LAK on r2SCAN geometries gives an In atom (bonded to 4 O; to 5 O without the defect; 3.38 Å from the defect) at an O vacancy (charge +2; the missing O was bonded to 4 In; nearest metals In at 2.2 Å, In at 2.2 Å, In at 2.7 Å, In at 3.4 Å and In at 3.7 Å) in amorphous phase of In-Ga-Zn-O with 4:1:1 cation stoichiometry (remark: such values missed their lab check, which had only other elements; a learned potential made the glass; includes a lasting rearrangement of the glass; the sign means little, as η is near 1) a QCC C_Q for In-115 of -235 MHz. LAK on r2SCAN geometries gives an In atom (bonded to 6 O; to 5 O without the defect; 3.78 Å from the defect) at an O vacancy (charge 0; the missing O was bonded to 1 In, 1 Ga and 2 Zn; nearest metals Ga at 1.7 Å, Zn at 1.8 Å, Zn at 1.9 Å, In at 2.6 Å and Ga at 3.3 Å) in amorphous phase of In-Ga-Zn-O with 3:1:2 cation stoichiometry (remark: such values missed their lab check, which had only other elements; a learned potential made the glass) a QCC C_Q for In-115 of 262 MHz. LAK on r2SCAN geometries gives an In atom (bonded to 5 O; 3.51 Å from the defect) at an O vacancy holding one H (charge +1; as H on metal; the missing O was bonded to 4 In; nearest metals In at 2.0 Å, In at 2.1 Å, In at 2.4 Å, In at 2.4 Å and In at 3.7 Å) in am-In2O3 (remark: such values missed their lab check, which had only other elements; a learned potential made the glass) a QCC C_Q for In-115 of 270 MHz. LAK on r2SCAN geometries predicts that an In atom (bonded to 5 O; to 4 O without the defect; 2.41 Å from the defect) at interstitial H (charge -1; as a hydroxyl; nearest metals In at 2.4 Å, In at 2.5 Å, Zn at 2.6 Å, Zn at 2.8 Å and Ga at 3.1 Å) in a-InGaZnO4 (low density, 5.24 g/cc) (remark: such values missed their lab check, which had only other elements; a learned potential made the glass; metals trap two of the electrons, and in HSE06 such forms are almost never as stable as charge +1; includes a lasting rearrangement of the glass) has a QCC C_Q for In-115 of -207 MHz. r2SCAN with semicore states gives an In atom (bonded to 6 O at 2.09 to 2.39 Å) (the lower in coupling of 2 such) in amorphous indium gallium oxide with an atomic In:Ga ratio of 3:1 (defect-free quenched configuration #2) (remark: such values missed their lab check, which had only other elements; a learned potential made the glass) a QCC C_Q for In-115 of -237 MHz. HSE06 on r2SCAN geometries predicts that an In atom (bonded to 5 O at 2.08 to 2.25 Å) in amorphous In-Zn oxide (In:Zn = 1:5) (defect-free, quenched sample 1) (remark: such values missed their lab check, which had only other elements; a learned potential made the glass) has a QCC C_Q for In-115 of -179 MHz. LAK on r2SCAN geometries gives an In atom (bonded to 6 O; 2.78 Å from the defect) at interstitial H (charge -1; as a hydroxyl; nearest metals In at 2.6 Å, In at 2.7 Å, In at 2.8 Å, In at 2.8 Å and Zn at 3.1 Å) in amorphous phase of In-Ga-Zn-O with 4:2:3 cation stoichiometry (remark: such values missed their lab check, which had only other elements; a learned potential made the glass; it may ionize in a larger cell; metals trap two of the electrons, and in HSE06 such forms are almost never as stable as charge +1; includes a lasting rearrangement of the glass) a QCC C_Q for In-115 of 143 MHz. LAK on r2SCAN geometries gives an In atom (with a share of the trapped electrons; neighbours O at 2.10, 2.14, 2.39 and 2.49 Å; nearest metal Ga at 2.75 Å; 1.9 Å from the defect) at an O vacancy (charge 0; the missing O was bonded to 2 In and 1 Ga; nearest metals Ga at 1.6 Å, In at 1.9 Å, In at 2.4 Å, Ga at 3.0 Å and Ga at 3.4 Å) in amorphous indium gallium oxide with an atomic In:Ga ratio of 1:2 (remark: such values missed their lab check, which had only other elements; a learned potential made the glass) a QCC C_Q for In-115 of -374 MHz and an asymmetry η_Q of the quadrupole coupling tensor of 0.69.